We ran r²SCAN on CdBiO2I in I4mm and found that its median of the optical transition energies is 5.725 eV.
We ran r²SCAN on BaCa₂SeO₆ in R3̄, no. 148 (+2% biaxial strain in the (0001) plane, other dimensions held) and found that its elastic strain energy is 9.071 meV atom⁻¹ and its mean in-plane stress σ∥ (positive = tensile) is 4.831 GPa.
We ran HSE06 on HfZrV₂Ge₂ in I4mm, no. 107 and found that its ΔHf is -0.77 eV atom⁻¹.
We ran PBEsol on NaLi2O9 in Imm2 and found that its V/N is 10.5 A^3/atom.
We ran r²SCAN on HfAu4 in I4/m and found that its V/N is 17.8 A^3/atom.
We ran BLYP on Ba₂HgAsSb in P2₁/m, no. 11 (remark: doubtful: the gap is so narrow that the bands may be inverted) and found that its hole conductivity effective mass (directional harmonic mean) is 0.091 m_0.
We ran LDA on zirconium monosulfide in P4/nmm, no. 129 and found that its density of electronic states g(E) within roughly 0.2 eV on either side of the Fermi level is 0.650 states/eV per atom.
When MgAg2SiSSe3 in Cm is calculated with HSE06, the theoretical lowest direct band-gap energy E_dir is 1.978 eV and the hole conductivity effective mass (directional harmonic mean) is 0.797 m_0.